Calculated properties

reaction Cu(Me-amd)* → Cu* + Me-amd* on Al-terminated θ-CuAl2(001) precovered with 6.2 C2H5 per nm², 1.46 nm² cell, Me-amd: N,N'-dimethylacetamidinate by r2SCAN+rVV10//rev-vdW-DF2 (remark: the same calculation in rev-vdW-DF2 missed its lab check on clean surfaces' barriers; the layer has a lower arrangement that the search missed; the barrier may be far too high, as the path may not begin at the reactant's lowest pose; the saddle has no imaginary mode on a rigid slab; the surface itself rearranges; the clean surface was searched harder than the layer) → transition-state destabilization relative to the clean surface, both energies referenced to the gas (positive = less stable) 1.59 eV
splitting of surface-bound N₂H₄ into surface-bound NH₂NH and H on the rhodium (111) surface already carrying 1.9 cyclopentadienyl ligands per square nanometer, 1.57 nm² surface supercell by RPBE//rev-vdW-DF2 (remark: the clean surface's cell may differ in width) → transition-state destabilization relative to the clean surface, both energies referenced to the gas (positive = less stable) 0.38 eV
reaction H2* → 2 H* on Ru(10-15) precovered with 1.2 cymene per nm², 1.69 nm² cell, cymene: p-cymene by r2SCAN+rVV10//rev-vdW-DF2 (remark: the same calculation in rev-vdW-DF2 missed its lab check on clean surfaces' barriers; the clean surface's value is doubtful; the clean surface's cell may differ in width; the top lies below the separated reactants or products) → transition-state destabilization relative to the clean surface, both energies referenced to the gas (positive = less stable) -0.34 eV
elementary step AlH(CH₃)₂* → Al(CH₃)₂* + H* on IrAl(110) (Al/Ir termination, Cl precoverage 7.8 nm⁻²), 1.02 nm² surface supercell by rev-vdW-DF2 (remark: this method missed its lab check on clean surfaces' barriers; the saddle has no imaginary mode on a rigid slab; the layer rearranges into a higher form than its reference, and a lower one may exist; the clean surface was searched harder than the layer; the saddle is mainly another motion than the bond's breaking; it binds differently on the clean surface; the clean surface's value is doubtful) → transition-state destabilization relative to the clean surface, both energies referenced to the gas (positive = less stable) 0.89 eV
reaction Ir(MeCp)(chd)* → Ir(cyclo[CH2CHCHCHCHCH])(MeCp)* + H* on Ir(211) precovered with 7.7 CO per nm², 1.82 nm² cell, chd: 1,3-cyclohexadiene by rev-vdW-DF2 (remark: this method missed its lab check on clean surfaces' barriers; the clean surface's value is doubtful; it binds differently on the clean surface) → transition-state destabilization relative to the clean surface, both energies referenced to the gas (positive = less stable) 2.23 eV
elementary reaction Ti(CH₃)Cl₃* → Ti(CH₃)Cl₂* + Cl* on the Si-terminated (111) surface of C54-phase TiSi₂ at a preadsorbed I coverage of 5.9 nm⁻², 1.36 nm² surface supercell by RPBE//rev-vdW-DF2 (remark: the layer has a lower arrangement that the search missed; it binds differently on the clean surface) → transition-state destabilization relative to the clean surface, both energies referenced to the gas (positive = less stable) 0.13 eV
splitting of surface-bound CH₃OH into surface-bound CH₂OH and H on the molybdenum (321) surface already carrying 2.4 cyclopentadienyl ligands per square nanometer, 1.67 nm² surface supercell by optB88-vdW//rev-vdW-DF2 (remark: the same calculation in rev-vdW-DF2 missed its lab check on clean surfaces' barriers; the layer has a lower arrangement that the search missed; the clean surface's cell may differ in width) → transition-state destabilization relative to the clean surface, both energies referenced to the gas (positive = less stable) 0.51 eV
the reaction SiHCl3* → SiCl3* + H* on Ni/Si-terminated NiSi(111) precovered with 1.9 (EtCp) per nm², 1.54 nm² cell by r2SCAN+rVV10//rev-vdW-DF2 (remark: the same calculation in rev-vdW-DF2 missed its lab check on clean surfaces' barriers; the saddle is mainly another motion than the bond's breaking; the clean surface's cell may differ in width) → transition-state destabilization relative to the clean surface, both energies referenced to the gas (positive = less stable) -0.09 eV
decomposition of MoI* to Mo* and I* on the (110) surface of Mo₃Si, Si-terminated and precovered with 11.8 Si per nm², 1.35 nm² surface supercell by RPBE//rev-vdW-DF2 (remark: the barrier may be too high, as the path starts above the reactants' lowest state; the surface itself rearranges) → transition-state destabilization relative to the clean surface, both energies referenced to the gas (positive = less stable) -0.86 eV
the reaction SiH3Cl* → SiH2Cl* + H* on Si-terminated TaSi2(10-12) precovered with 7.9 CH3O per nm², 1.53 nm² cell by r2SCAN+rVV10//rev-vdW-DF2 (remark: the same calculation in rev-vdW-DF2 missed its lab check on clean surfaces' barriers; the layer has a lower arrangement that the search missed; the saddle has no imaginary mode on a rigid slab; the surface itself rearranges; the search may have missed a lower arrangement of the layer; may include a further rebuilding of the surface; the saddle is mainly another motion than the bond's breaking) → transition-state destabilization relative to the clean surface, both energies referenced to the gas (positive = less stable) 0.54 eV
the reaction cyclo[CCCHCHCHCH]* → cyclo[CCCCHCHCH]* + H* on Si-terminated tetragonal WSi2(112) precovered with 14.5 Si per nm², 1.24 nm² cell by rev-vdW-DF2 (remark: this method missed its lab check on clean surfaces' barriers; the barrier may be far too high, as the path may not begin at the reactant's lowest pose; the surface itself rearranges; the search may have missed a lower arrangement of the layer) → transition-state destabilization relative to the clean surface, both energies referenced to the gas (positive = less stable) -0.11 eV
reaction RuCp2* → Ru(Cp)* + (Cp)* on Al-terminated RuAl(100) precovered with 2.5 (Cp) per nm², 1.61 nm² surface supercell by r2SCAN+rVV10//rev-vdW-DF2 (remark: the same calculation in rev-vdW-DF2 missed its lab check on clean surfaces' barriers; only an estimate, as no saddle converged; the clean surface's value is doubtful) → transition-state destabilization relative to the clean surface, both energies referenced to the gas (positive = less stable) 0.98 eV
the reaction Co(CO)4* → Co(CO)3* + CO* on Co/Si-terminated CoSi(100) precovered with 6.8 Cl per nm², 1.17 nm² cell by optB88-vdW//rev-vdW-DF2 (remark: the same calculation in rev-vdW-DF2 missed its lab check on clean surfaces' barriers; the surface itself rearranges; the layer rearranges into a higher form than its reference, and a lower one may exist; the clean surface's value is doubtful) → transition-state destabilization relative to the clean surface, both energies referenced to the gas (positive = less stable) 0.93 eV
H elimination from adsorbed SiH₂I₂ to adsorbed SiHI₂ on Si-terminated RhSi(011) (MnP-type, lattice axes b < a < c) carrying 10.1 F/nm², 1.58 nm² surface supercell by optB88-vdW//rev-vdW-DF2 (remark: the same calculation in rev-vdW-DF2 missed its lab check on clean surfaces' barriers; the layer has a lower arrangement that the search missed; the barrier may be too high, as the path starts above the reactants' lowest state; the surface itself rearranges; counts from the reactant's rearranged layer; the top may be too high, as its layer is in a higher form than the reactant's; may include a further rebuilding of the surface; the clean surface's value is doubtful) → transition-state destabilization relative to the clean surface, both energies referenced to the gas (positive = less stable) 1.40 eV
Si₃H₈* → SiH₃SiHSiH₃* + H* step on IrSi(011) with Si termination, axes b < a < c, and 5.1 F per nm² preadsorbed, 1.57 nm² surface supercell by rev-vdW-DF2 (remark: this method missed its lab check on clean surfaces' barriers; the saddle is mainly another motion than the bond's breaking; the clean surface's value is doubtful) → transition-state destabilization relative to the clean surface, both energies referenced to the gas (positive = less stable) -0.27 eV